Computed values

PdNi(10-10) surface in #166, 5.4 Å film / PW91 (remark: doubtful: it includes the strain energy of another functional's geometry) / surface energy σ 1.8 J m-2
Ca4CTeI2(010) surface in #12, 8.3 Å film / PBE / surface energy σ 0.4 J m-2